DFT results

Q: What does RPBE//rev-vdW-DF2 give for the surface reaction Ta(CH₃OH)(CH₃O)₃(NH₂)* → Ta(CH₃O)₃(NH₂)* + CH₃OH* on the N termination of ε-phase TaN(10-11)?
A: The Ea from the adsorbed reactant is 0.31 eV.

Q: What does HSE06 give for an In–O defect pair (In_Ga–Oᵢ) in β-Ga₂O₃ (charge -1, spin 1/2, on the Ga site with 6 O at a mean 2.00 Å, about C1 symmetry, nucleus: Ga with 5 O at 1.85 to 2.10 Å, 2.1 Å from the atom with the most spin, mean of 2 alike) (remark: this charge is never the stable one; the isotropic part lacks core polarization)?
A: The smallest-magnitude principal value of the ⁶⁹Ga hyperfine tensor is -75.6 MHz, the middle principal value of A(⁶⁹Ga) by magnitude is -77.5 MHz and the gallium-69 hyperfine parameter along the principal axis of strongest coupling is -81.4 MHz.

Task: estimate the TASK on r2SCAN geometries result for Si-doped MgZnO₂ (Pmc2₁) with 3.12% of the Zn sites replaced by Si (6.6×10²⁰ cm⁻³) (ordered alloy, periodic array of neutral dopants, at the undoped r2SCAN lattice, no spin-orbit coupling) (remark: the same calculation in HSE06 missed its lab check).
Answer: height of the Fermi level above the valence band top 4.652 eV, blue shift of the absorption edge 0.882 eV, electron effective mass from the plasma frequency 0.513 m0 and ωp (unscreened) 1.89 eV

Task: estimate the HSE06 result for an O vacancy close to the o-Hf₀.₅Zr₀.₅O₂(100)/a-Al₂O₃ heterointerface (3.3 Å into the orthorhombic Hf0.5Zr0.5O2 from interface 1, at a site bonded to 1 Hf + 2 Zr) (remark: one site in one model; this method missed its lab check).
Answer: spacing of the (q/q−1) and (q+1/q) charge transition levels, U_eff = ε(q/q−1) − ε(q+1/q), at q = +1 0.46 eV, spacing of the (q/q−1) and (q+1/q) charge transition levels, U_eff = ε(q/q−1) − ε(q+1/q), at q = 0 0.94 eV and spacing of the (q/q−1) and (q+1/q) charge transition levels, U_eff = ε(q/q−1) − ε(q+1/q), at q = -1 -0.09 eV